Calculated properties

| Crystal | Space group | System | Theory | Remark | Result | expt. |
|---|---|---|---|---|---|---|
| SrScAgSSe2 | Cmcm | (110) slab, 7.7 Å film | hybrid DFT (HSE06) | - | theoretical bandgap 2.6 eV | - |
| Ga3BP4 | Amm2 | - | DFT (r2SCAN) | - | lattice parameter a 3.691 Å; lattice parameter b 7.403 Å; c 10.53 Å | - |
| AgP2VS6 | - | two-dimensional structure | hybrid DFT (HSE06) | not the ground state | highest spin moment of any atom 1.899 μ_B | - |
| MgCdZnTe3 | - | (010) surface slab, about 9 Å thick (on the ordered crystal's own axes) | HISS | - | ionization energy 6.3 eV | - |
| Ba2SnP2 | P21/c | - | DFT (r2SCAN) | - | reciprocal of the direction-averaged inverse hole effective mass 0.592 m₀ | - |
| Ag2CO3 | P21/m | Ge substituting for C, 1 in 6 | LAK | doubtful: it includes the strain energy of another functional's geometry | energy of substitution 0.3 eV | - |
| TaW3S5Se3 | Pm | Mo incorporated on the W sublattice (Mo_W) (next to 2 S and 4 Se), 1 in 6 | optB88-vdW | - | density of states within about 0.4 eV of the Fermi energy 0.247 states/eV per atom | - |
| Cu2CdGeSeTe3 | Cm | (010) slab, 8.5 Å film | hybrid DFT (HSE06) | - | avg. NN distance r_NN 2.486 Å; height difference between the highest and lowest nuclei in the film 8.716 Å; minimum interatomic distance 2.296 Å | - |
| TeAsCl | P63mc | - | PET-OMat-S+D3(BJ) (machine-learned potential) | - | bulk modulus B 28 GPa | - |
| U4ReOsAl6 | P-3m1 | (10-10) slab, 4.5 Å film | DFT (PBEsol) | - | surface energy 1.6 J/m² | - |
| Cd2Hg5Te7 | I-4m2 | neutral Te vacancy defect (v_Te) (site 2 of 4), 28-atom cell | hybrid DFT (HSE06) | - | theoretical largest gap near E_F 0.779 eV; theoretical occupied-unoccupied gap 0.779 eV | - |
| GdSI | Pmmn | - | r2SCAN+D3(BJ) | doubtful: it includes the strain energy of another functional's geometry | heat of formation -2.2 eV per atom | - |
| PtAg8 | I4/mmm | - | r2SCAN+D3(BJ)+SOC | - | density of states within about 0.4 eV of the Fermi energy 0.256 states/eV per atom | - |
| B4P2AsSb | P-4m2 | S substituting for As, 1 in 8 | DFT (PBEsol) | - | theoretical largest gap near E_F 0.499 eV; theoretical occupied-unoccupied gap 0.000 eV | - |
| CsHIF7 | P-1 | (010) slab, 15.5 Å film | HSEsol+SOC | - | theoretical bandgap 6.0 eV | - |
| Rh2AgSe4 | I41/amd | neutral antisite Rh on the Ag sublattice (Rh_Ag), 28-atom cell | DFT (PBEsol) | - | density of states within about 0.4 eV of the Fermi energy 0.499 states/eV per atom | - |
| AuCu3Al2 | C2/c | - | hybrid DFT (HSE06) | - | density of states within about 0.4 eV of the Fermi energy 0.182 states/eV per atom | - |
| PdNi6 | R-3m | - | mBEEF | - | density of states within about 0.2 eV of the Fermi energy 1.065 states/eV per atom; spin polarization near E_F -71.69 %; highest spin moment of any atom 0.840 μ_B | - |
| ZnSe | P42/mnm | (101) surface, 10.4 Å film | TM | doubtful: it includes the strain energy of another functional's geometry | surface energy 0.4 J/m² | ZnSe (F-43m): surface energy = 0.6 J/m² ((110) face, fracture energy, fracture experiments) |
| Y3GeTe2 | C2/m | - | AM05 | doubtful: it includes the strain energy of another functional's geometry | heat of formation -1.3 eV per atom | - |
| Nb2WMo2S10 | Cm | - | r2SCAN+D3(BJ) | - | mean interlayer distance 6.024 Å | - |
| MoCr4 | I4/m | (100) slab, 6.5 Å film | r2SCAN+rVV10 | - | WF 4.5 eV | - |
| CaYCuTe3 | P21/m | (010) slab, 6.3 Å film | DFT (r2SCAN) | - | ionization energy 4.3 eV | - |
| Sc2AuAg3 | P4mm | Mg incorporated on the Sc sublattice (Mg_Sc) (next to 9 Ag and 1 Au), 1 in 8 | hybrid DFT (HSE06) | - | density of states within about 0.4 eV of the Fermi energy 0.351 states/eV per atom | - |